Simulation summary

Crystal & Symmetry & Theory & B$_0$ [GPa] \\
\hline
Rb$_2$CdF$_4$ & I4/mmm, #139 & SevenNet-0 (machine-learned potential) & 34 \\
Cs$_3$AgAuI & I4/mmm, #139 & MACE-MPA-0+D3(BJ) (machine-learned potential) & 12 \\
Sc$_3$AlO$_6$ & R$\bar{3}$, #148 & MACE-MPA-0 (machine-learned potential) & 167 \\
SrMgZn$_2$Al$_2$ & P$\bar{3}$m1, #164 & MACE-MPA-0 (machine-learned potential) & 49 \\